DFT results

crystal	space group	functional	calculated energy band gap [eV]
Pb2GeS2Se	I4/mmm	HSE06	0.83